Ca4MgTe5 (R-3m) | r2SCAN + SOC | r2SCAN band gap with spin-orbit coupling 1.68 eV
Cd(NH3)2I2 (C2/m) | r2SCAN + SOC | r2SCAN band gap with spin-orbit coupling 3.26 eV
BaCaAuN (Cmcm) | r2SCAN + SOC | r2SCAN band gap with spin-orbit coupling 0.17 eV
NaCa2TcH6 (Fm-3m) | r2SCAN + SOC | r2SCAN band gap with spin-orbit coupling 2.14 eV
Rb2OsO2Br4 (I4/mmm) | r2SCAN + SOC | r2SCAN band gap with spin-orbit coupling 1.90 eV
PbHfCl6 (P-31c) | r2SCAN + SOC | r2SCAN band gap with spin-orbit coupling 3.88 eV
LaY3S6 (P2_1/m) | r2SCAN + SOC | r2SCAN band gap with spin-orbit coupling 1.41 eV
jadeite (NaAlSi2O6) (C2/c) | r2SCAN + SOC | r2SCAN band gap with spin-orbit coupling 6.35 eV